The 193Ir Mössbauer spectrum of Ca2RuIrSi2 (P-4m2) was studied in r²SCAN, where its Ir IS vs. Ir metal equals 0.22 mm/s.

Ir-193 Mossbauer data on La₈Ir₂Pt₃ (C2/m) was studied in r²SCAN, where its Ir IS vs. Ir metal equals 3.67 mm/s.

Ir-193 Mossbauer data on Y₃Ir₂Zn₉ (Immm) was studied in r²SCAN, where its Ir IS vs. Ir metal equals -0.14 mm/s.

Within r²SCAN, Ir-193 Mossbauer data on RuIr₂ (I4/mmm) is found to have an Ir IS vs. Ir metal of 0.43 mm/s.

Ir-193 Mossbauer data on MgIrPd₂B (P4/mmm) was studied in r²SCAN, where its Ir IS vs. Ir metal equals -0.77 mm/s.

Within r²SCAN, the 193Ir Mössbauer spectrum of Ir2Zn5 (C2/c) is found to have an Ir IS vs. Ir metal of -0.59 mm/s.

Within r²SCAN, Ir-193 Mossbauer data on LaRuIr₂Ga₄ (R3̄m) is found to have an Ir IS vs. Ir metal of -0.37 mm/s.

The 193Ir Mössbauer spectrum of MgIrCuAl (F-43m) was studied in r²SCAN, where its Ir IS vs. Ir metal equals 0.90 mm/s and its iridium quadrupole splitting Δ equals 0.00 mm/s.

The 193Ir Mössbauer spectrum of IrSeCl (P3m1) was studied in r2SCAN+rVV10, where its Ir IS vs. Ir metal equals -0.96 mm/s.

Ir-193 Mossbauer data on ZrTi₂Ir₂In₃ (Amm2) was studied in r²SCAN, where its Ir IS vs. Ir metal equals 1.44 mm/s.

The 193Ir Mössbauer spectrum of LaIrF7 (P21/c) was studied in r²SCAN, where its Ir IS vs. Ir metal equals -1.79 mm/s.

Within r²SCAN, Ir-193 Mossbauer data on Ca₂Rh₄IrB₄ (Fmmm) is found to have an Ir IS vs. Ir metal of 0.65 mm/s.

Within r²SCAN, the 193Ir Mössbauer spectrum of Mg4IrPdIn2 (P-6m2) is found to have an Ir IS vs. Ir metal of 0.12 mm/s.

Within r²SCAN, Ir-193 Mossbauer data on HfNiIrSn (F4̄3m) is found to have an Ir IS vs. Ir metal of 0.52 mm/s and an iridium quadrupole splitting Δ of 0.00 mm/s.

Ir-193 Mossbauer data on Zr₆IrBi₂ (P6̄2m) was studied in r²SCAN, where its Ir IS vs. Ir metal equals 2.60 mm/s.

Within r²SCAN, Ir-193 Mossbauer data on SrLaIr (P2₁/m) is found to have an Ir IS vs. Ir metal of 2.92 mm/s.

Ir-193 Mossbauer data on Ir₂Cu₃Zn₃ (Pmmm) was studied in r²SCAN, where its Ir IS vs. Ir metal equals -0.82 mm/s.

Ir-193 Mossbauer data on SrIrCu (Imma) was studied in r²SCAN, where its Ir IS vs. Ir metal equals 1.11 mm/s.

Ir-193 Mossbauer data on CeIrAl (Pnma) was studied in r²SCAN, where its Ir IS vs. Ir metal equals 1.76 mm/s.

Ir-193 Mossbauer data on Mg₂IrZn (Cmcm) was studied in r²SCAN, where its Ir IS vs. Ir metal equals 0.18 mm/s.

Within r²SCAN, Ir-193 Mossbauer data on Ta₃RhIr₂ (P4/mmm) is found to have an Ir IS vs. Ir metal of 0.92 mm/s.

Within r²SCAN, Ir-193 Mossbauer data on Sr₂Ni₃IrSn₄ (P4̄m2) is found to have an Ir IS vs. Ir metal of -0.18 mm/s.

Within r²SCAN, Ir-193 Mossbauer data on RbTlIrF₆ (P3̄1c) is found to have an Ir IS vs. Ir metal of -1.66 mm/s.

Ir-193 Mossbauer data on Ni₂IrGa (P4/mmm) was studied in r²SCAN, where its Ir IS vs. Ir metal equals -0.01 mm/s.